CuC3NH4I [P-1] by HSE06+D3 => calculated band gap 2.12 eV
tetragonal Al₂ZnMgIr₄ [I4/mmm] by GGA-PBEsol => calculated band gap 0.00 eV
ThSe [Pm-3m], (110) surface, 20.4 Å film by HSEsol => calculated band gap 0.00 eV; vs expt.: bulk ThSe (Fm-3m): band gap = 0 eV (a metal, no gap)
(11-20) rhombohedral Cu₂Co₅ surface [R-3m], t_film = 6.2 Å by r2SCAN+rVV10 => calculated band gap 0.00 eV
(100) orthorhombic Pt₂MgCa₂ surface [Immm], t_film = 6.4 Å by HSEsol => calculated band gap 0.00 eV
BaSrPtSi, (11-20) film, about 11 Å thick (on the ordered crystal's own axes), with Ca for the outermost Ba by r²SCAN => calculated band gap 0.00 eV
hexagonal Zr₄SiC₂P [P-6m2] by OFR2 => calculated band gap 0.00 eV
monoclinic MnCaF₆ [C2/m] by HSEsol => calculated band gap 5.49 eV
La2Ni3Si2, (001) film, about 12 Å thick (on the ordered crystal's own axes) by GGA-PBEsol => calculated band gap 0.00 eV
(10-10) hexagonal Pd₆Ca₂As₃ surface [P-62m], t_film = 18.9 Å by HSEsol => calculated band gap 0.00 eV
monoclinic Bi₂BaO₄ [C2/m], 2D sheet, 1 ML by HISS+SOC => calculated band gap 4.64 eV
Ir4InSe8 [F-43m], (001) surface, 10.6 Å film by HSE => calculated band gap 0.00 eV
(10-10) rhombohedral VMgN₂ surface [R-3m], t_film = 5.8 Å by HISS => calculated band gap 0.00 eV
(101) tetragonal GaTa₄B surface [P4/mcc], t_film = 9.6 Å by DFT-LDA => calculated band gap 0.00 eV
trigonal SnLaCsF₆ [P321] by rSCAN => calculated band gap 4.77 eV
Mg6AgAl [I4/mmm], (100) surface, 11.2 Å film by HSEsol => calculated band gap 0.00 eV